We ran PBEsol+DMFT on CoNiB2 (No. 12) and found that its theoretical energy band gap is 0.00 eV. We ran LDA on PtGaGe(110) (No. 216) (film 8.4 angstroms in thickness) and found that its workfunction is 5.05 eV. When Sr2Ca2Zn3(10-11) (No. 166) (film 8.9 angstroms in thickness) is calculated with r2SCAN, the mean nearest-neighbour distance is 3.097 angstrom, the vertical distance between the film's topmost and bottommost nuclei is 7.593 angstrom and the shortest interatomic distance is 2.981 angstrom. We ran r2SCAN on Zr2PdSe6 (No. 12) and found that its average volume per atom is 21.9 Å3/atom. We ran r2SCAN on Br_Se (site 6 of 8) in a sheet of HfPt4S2Se8 (site fraction 1/16) and found that its length of lattice vector a is 3.689 angstrom, its lattice constant b is 15.70 angstrom, its height difference Δz between the highest and lowest atoms is 3.501 angstrom, its mean distance between the dopant and its 3 nearest neighbours is 2.760 angstrom and its change in the in-plane area per atom is -0.090 %. When ZrCuAl(10-10) (No. 189) (film 5.7 angstroms in thickness) is calculated with r2SCAN, the mean nearest-neighbour distance is 2.531 angstrom, the vertical distance between the film's topmost and bottommost nuclei is 4.316 angstrom and the shortest interatomic distance is 2.481 angstrom. When Mg3PdAl3Ge2(10-10) (No. 189) (film 11.7 angstroms in thickness) is calculated with PET-OMat-S (machine-learned potential), the surface energy γ is 0.79 J/m2. We ran HSE06+D3(BJ) on Br substituting for Se (site 2 of 4) in In5Ga3Se4S4 (P1) (1 in 8) and found that its theoretical largest Eg near the Fermi energy is 1.002 eV and its theoretical energy separation between the highest filled and lowest empty states is 0.000 eV. We ran r2SCAN on MnPd3Ga2 (No. 123) and found that its near-Fermi-level density of states (DOS, window half-width ≈ 0.4 eV) is 0.399 states/eV per atom, its electron spin polarization in an energy window around EF is -11.85 % and its largest single-site spin moment (m_max) is 4.259 μB. When CaYPt2 (Amm2) is calculated with HSE06, the theoretical energy band gap is 0.00 eV. We ran HSE06@PBE on HfSnS4 (No. 74) and found that its theoretical energy band gap is 1.19 eV. We ran HSE06 on Al3GaS2Se4 (No. 1) and found that its theoretical energy band gap is 3.04 eV.